DFT results

[HSE06 hybrid DFT] beta-cristobalite SiO2 (space group I-42d), Br substituting for O, 1 in 16: average distance from the dopant site to its 2 nearest neighbors = 2.406 Å, ΔV_atom/V_atom = 7.279 %